Computed values

We ran LDA on cubic intermetallic Ta2CrFe (space group Fm-3m, cubic) (remark: without LO-TO splitting) and found that its ω_max(Γ) is 293 cm-1. We ran LDA on tetragonal AgCuSe4SiZn (space group I-4, tetragonal) and found that its computed VBM–CBM gap is 0.65 eV. When trigonal CdPb2Se2Te (space group P3m1, trigonal) is calculated with LDA (remark: doubtful: the gap is so narrow that the bands may be crossed or inverted), the computed VBM–CBM gap is 0.07 eV. We ran LDA on tetragonal ordered Ba0.5Sr0.25Ca0.25 (space group P4mm, tetragonal) and found that its mean atomic volume is 48.0 Å3/atom. When LaCo3Pd2 (space group Cmmm) (-1% uniaxial strain along [010]) is calculated with HISS, the density of states N(E) averaged over approximately E_F ± 0.2 eV is 0.287 states/eV per atom, the spin polarization near E_F is -7.96 %, the largest atomic spin magnetic moment is 2.265 Bohr magnetons, the strain energy is 0.707 meV/atom and the tension-positive uniaxial stress is -1.335 GPa. We ran HISS on tetragonal BiSb3Sc4Se4 (space group I4mm, tetragonal) and found that its computed VBM–CBM gap is 0.00 eV. When rhombohedral HKSZn (space group R-3m, rhombohedral) is calculated with r²SCAN, the hole conductivity effective mass (directional harmonic mean) is 0.819 mₑ. When tetragonal strontium cobalt gold carbide (Sr2CoAuC) (space group P4/mmm, tetragonal) is calculated with PBEsol, the formation energy per atom is -0.16 eV/atom. We ran PBEsol on monoclinic ordered Mg0.6Zn0.4S0.4Se0.2Te0.4 (space group Cm, monoclinic) and found that its electron effective mass is 0.17 mₑ. When rhombohedral aluminum vanadium chloride (AlVCl6) (space group R-3, rhombohedral) is calculated with AM05, the density of states N(E) averaged over approximately E_F ± 0.4 eV is 0.468 states/eV per atom, the spin polarization near E_F is 100 % and the largest atomic spin magnetic moment is 1.744 Bohr magnetons. When K2NaLiZn2Te4 (space group C222) is calculated with r2SCAN+D3(BJ)-ATM, the electron effective mass is 0.20 mₑ. When tetragonal ordered In2SnTe0.5S0.5 (space group I-4, tetragonal) is calculated with HSE06, the formation energy per atom is -0.22 eV/atom. We ran HISS+SOC on cubic intermetallic Ba2SrSc (space group F-43m, cubic) and found that its mean atomic volume is 48.7 Å3/atom. We ran PBEsol on rhombohedral CaO6PbSrZr (space group R3, rhombohedral) (-0.8% uniaxial strain along [1-100]) and found that its mean atomic volume is 13.9 Å3/atom. When rhombohedral intermetallic Zr2VIn3 (space group R-3m, rhombohedral) is calculated with AM05, the net magnetic moment μ is 0.15 μB/atom. When orthorhombic calcium magnesium sulfide (Ca4MgS5) (space group Immm, orthorhombic) is calculated with SevenNet-l3i5+D3(BJ) (machine-learned potential), the G_H is 38.00 GPa, the Hill Young's modulus E_H is 95.28 GPa, the isotropic Poisson ratio (VRH) is 0.254, the polycrystalline longitudinal sound velocity is 6.556 km/s, the polycrystalline transverse sound velocity is 3.767 km/s and the Debye temperature derived from elastic moduli is 448.7 K.